Calculated properties

PET-OMat-S (machine-learned potential) gives Mn6PtAl2 (P-62m, hexagonal) a mean atomic volume of 13.3 Å^3/atom.